When CuTaTc2S4 in P-1 (ion: Cu, by: vacancy) is calculated with the learned potential PET-MAD (on structures that it relaxed and DFT didn't), the activation energy for Cu vacancy hopping (machine-learned force field) is 0.33 eV and the 3D percolation barrier for copper vacancy hopping, computed with a machine-learning force field (MLFF) is 0.46 eV.
We ran the learned potential PET-MAD (on structures that it relaxed and DFT didn't) on KCuSc2S4 in R3m (ion: Cu, by: vacancy) and found that its activation energy for Cu vacancy hopping (machine-learned force field) is 0.37 eV.
We ran the learned potential PET-MAD (on structures that it relaxed and DFT didn't) on CsCu5Se3 in Pmma (ion: Cu, by: vacancy) and found that its activation energy for Cu vacancy hopping (machine-learned force field) is 0.40 eV.